Computed values

At the r2SCAN level, CsRbKSb in F4̄3m, cubic shows a bulk modulus of 14 GPa.